Simulation summary

Task: estimate the hybrid DFT (HSE06) result for a Fe interstitial (Fe_i) in 4H-SiC (4H polytype, charge +1, spin 3/2, about C3v symmetry, nucleus: C with 4 Si at 1.88 to 1.89 Å, 4.99 Å from the atom with the most spin, mean of 3 alike).
Answer: principal ¹³C hyperfine value (smallest in size) 0.83 MHz, principal ¹³C hyperfine value (middle in size) 0.86 MHz, principal ¹³C hyperfine value (largest in size) 1.58 MHz and core-polarization part of the isotropic ¹³C hyperfine coupling -0.07 MHz